| formula | space group | theory | density ρ [g/cm3] | E$_{hull}$ (compound itself excluded from the hull) [meV per atom] | cohesive energy of the solid [eV/atom] |
|---|---|---|---|---|---|
| Ac2InAlO6 | R-3 | r²SCAN | 8.84 | 29 | 6.17 |
| triclinic Al$_{7}$Te$_{8}$I$_{5}$ | P1 | r2SCAN+rVV10 | 4.44 | 17 | 3.28 |